reaction Al(CH3)2* + TiCl4* → Al(CH3)2Cl* + TiCl3* on the Al-terminated Al3Ti(110) surface by harmonic transition-state theory on optB88-vdW//rev-vdW-DF2 (remark: the same calculation in rev-vdW-DF2 missed its lab check on barriers; further bonds break past the saddle) -> log₁₀(k_1/s⁻¹), forward step, per site with θ = 1 for each adsorbed reactant, T = 200 °C 7.3, log₁₀(k_1/s⁻¹), forward step, per site with θ = 1 for each adsorbed reactant, T = 300 °C 8.2, log₁₀(k_1/s⁻¹), forward step, per site with θ = 1 for each adsorbed reactant, T = 400 °C 8.9
a regular Si-O bond near the interface of amorphous ZrO2 on amorphous SiO2, 1.4 Å into the amorphous SiO2 from interface 1, total charge 0, reaction: Si-O + H2 → Si-H + H-O by r²SCAN (remark: one path at one site in one model; not checked against measurements) -> initial-state energy relative to the isolated neutral site and gas-phase H2 -0.01 eV, energy of the transition state with respect to the neutral site plus free H2 3.97 eV
AlI2(a) → AlI(a) + I(a) on the Cu(111) facet by harmonic transition-state theory on optB88-vdW//rev-vdW-DF2 (remark: the same calculation in rev-vdW-DF2 missed its lab check on barriers; the saddle has no imaginary mode on a rigid slab) -> log10 of the forward rate coefficient in s⁻¹ at 200 °C 12.5, log10 of the forward rate coefficient in s⁻¹ at 300 °C 12.4, log10 of the forward rate coefficient in s⁻¹ at 400 °C 12.4, log10 k_b (s⁻¹ per site, unit coverages) at 300 °C 11.6
wurtzite Al0.75Sc0.25N with In on 2.08% of the cation sites, stress-free, one quasi-random Al35Sc12InN48 cell, single domain by r²SCAN (remark: the same calculation in r2SCAN+rVV10 missed its lab check) -> piezo coefficient d33 13.1 pm/V, piezo coefficient d31 -4.9 pm/V, piezo coefficient d15 -2.6 pm/V, piezoelectric strain coefficient d33,f of a laterally clamped film, along c 8.22 pm/V
non-crystalline InGaZnO4, O atom (of a hydroxyl; neighbours Zn at 1.96 Å (which has 4 O), Zn at 2.14 Å (5 O), Ga at 2.30 Å (6 O); H at 0.983 Å; 0.98 Å from the defect) at interstitial H (charge +1; as a hydroxyl; nearest metals Ga at 2.5 Å, Zn at 2.5 Å, Zn at 2.7 Å, Ga at 2.8 Å and Ga at 3.0 Å) by LAK with a full core hole on r²SCAN geometries (remark: such values missed their lab check; a learned potential made the glass; includes a lasting rearrangement of the glass) -> change in oxygen K-edge X-ray absorption onset energy from that of the same atom without the defect 1.51 eV, O K-edge absorption centroid shift relative to the same atom without the defect 0.87 eV
AlMgSi [Pnma] by RPBE + Boltzmann transport (remark: the same calculation in r2SCAN missed its lab check) -> ρ_ph along the a axis at 295 K 31.7 uOhm cm, ρ_b(295 K), phonon-limited 8.50 uOhm cm, electrical resistivity due to phonon scattering at 295 K, current along c 11.2 uOhm cm, direction-averaged phonon-limited resistivity at 295 K 12.6 uOhm cm
an O vacancy near the interface of amorphous Al2O3 on amorphous In3GaZn2O8, 0.6 Å into the amorphous In3GaZn2O8 from interface 2, total charge +1, reaction: H in the O vacancy → the vacancy + H on a nearby anion by HSE06 (remark: one path at one site in one model; not checked against measurements) -> forward activation energy 1.57 eV
L12 NbRu3 [Pm-3m] by r²SCAN with spin–orbit coupling (remark: not checked against measurements) -> squared intraband plasma frequency in energy units, ħ²ω_p² 63.4 eV²
AgBiCa [P63/mmc], geometry optimized at the r²SCAN level by GGA-PBEsol (remark: without dispersion, so weakly bound layers or chains may lie too far apart; its Fermi surface is small, so slight doping could change this greatly) -> (ρ₀λ)_a, constant mean free path 115 ×10⁻¹⁶ Ω m², resistivity–mean free path product for transport along c, constant-λ approximation 401 ×10⁻¹⁶ Ω m², ρλ (constant λ, from direction-averaged σ) 151 ×10⁻¹⁶ Ω m²
AlAs [F-43m], under uniaxial tension along [110], all other stress components relaxed by r²SCAN -> interatomic distance of the most elongated Al-As neighbor pair at 27.5% strain in tension 2.739 Å, interatomic distance of the most elongated Al-As neighbor pair at 28.1% strain in tension 2.745 Å, interatomic distance of the most elongated Al-As neighbor pair at 28.7% strain in tension 2.749 Å, interatomic distance of the most elongated Al-As neighbor pair at 29.4% strain in tension 2.754 Å, interatomic distance of the most elongated Al-As neighbor pair at 30% strain in tension 2.759 Å, interatomic distance of the most elongated Al-As neighbor pair at 31.2% strain in tension 2.765 Å
amorphous In-Ga-Zn-O (In:Ga:Zn = 4:1:1), In atom (bonded to 5 O; 3.53 Å from the defect) at interstitial H (charge -1; as a hydroxyl; nearest metals In at 2.6 Å, In at 2.6 Å, Zn at 2.7 Å, In at 2.8 Å and In at 2.8 Å) by r²SCAN (remark: not checked against measurements; a learned potential made the glass; metals trap two of the electrons, and in HSE06 such forms are almost never as stable as charge +1; without the cell's charged background, about 0.2 eV higher per unit of positive charge; with the core hole its sign may differ) -> In 1s binding energy shift in the initial-state approximation, relative to the In mean in the pristine film -0.18 eV, In 1s BE shift (initial state only, same atom, defective minus pristine) 0.03 eV
Ti(CH3C(CH2)CH3)CpCl2 adsorbed on Al-terminated γ-TiAl(110) by rev-vdW-DF2 -> q_ads (Bader) -0.91 e, adsorption-induced work function change at a coverage of one adsorbate per 1.83 nm² -0.08 eV, highest unscaled harmonic adsorbate frequency ω_max 3176 cm⁻¹